First-principles data

Formula	Space group	System	Functional	Remark	Result
MgB7	C2/m	O substituting for B (site 1 of 5), 1 in 56	LDA	doubtful: it includes the strain energy of another functional's geometry	substitution energy 0.67 eV
ZrTe₂	P6₃mc, No. 186	substitutional As impurity at the Te site (site 2 of 2), site fraction 1/16	rev-vdW-DF2	doubtful: the average over energy may be far from the value at the Fermi level itself, and can even change the other way	average DOS within approximately ±0.4 eV of the Fermi level 0.325 states/eV per atom
AuSbS₂	P1̄, No. 2	neutral missing S atom (site 2 of 2), 32 atoms per supercell	r2SCAN+D3(BJ)	-	theoretical maximum gap around the Fermi energy 1.344 eV; theoretical occupied-unoccupied gap 1.344 eV
RhNi3Al4	P4/mmm	(110) surface, 10.2 Å film	HSE06	-	average DOS within approximately ±0.2 eV of the Fermi level 0.350 states/eV per atom